First-principles data

## CsTlAg2Br4 (space group I222)
GGA-PBEsol results
hole mass (harmonic mean over directions): 0.729 m_e
shear modulus (Hill average): 3.29 GPa
Young's modulus (Hill average): 8.95 GPa
Poisson's ratio (Hill average): 0.359
longitudinal speed of sound in a polycrystal: 1.676 km/s

## Ta2VN3 (space group P-6)
PET-OMat-S (machine-learned potential) results
volume: 10.8 Å³/atom

## C4H6N2S2Sn (space group Pmmn), at p = 1 GPa
HSE06+D3 results
remark: doubtful
hole mass (harmonic mean over directions): 2.937 m_e

## Heusler TiCo2Al, +3% [001] uniaxial strain
WC results
magnetic moment: 0.24 μB/atom
observed: unstrained TiCo2Al (L2_1, Fm-3m): saturation moment per atom 0.177 μB